Simulation summary

monoclinic HfO2, Zr on the Hf site neighboring Ti on the Hf site, charge +1, spin 1/2, about C1 symmetry, nucleus: O with 1 Zr at 2.03 Å and 2 Hf at 2.07 to 2.15 Å, 2.75 Å from the atom with the most spin; r2SCAN on HSE06 geometries; quadrupole coupling eQVzz/h of ¹⁷O 1.01 MHz; net spin on the atom (in its Voronoi cell) 0.052 electrons